First-principles data

AuTe2I (space group Pmma) by r2SCAN+SOC (remark: The undoped crystal's own electrons and holes change the coefficient by 10 μV/K or more up to 10²⁰ per cm³ at 300 K, up to 10²⁰ at 600 K and up to 10²⁰ at 900 K, and the second set's often at heavier doping and lower temperature too. Those values hang on the overlap, and on giving electrons and holes the same relaxation time. r2SCAN can close a real gap. HSE06 gives these bands no gap) → intrinsic Seebeck coefficient at room temperature 1 μV K⁻¹, intrinsic Seebeck coefficient at 600 K 6 μV K⁻¹, intrinsic Seebeck coefficient at 900 K 10 μV K⁻¹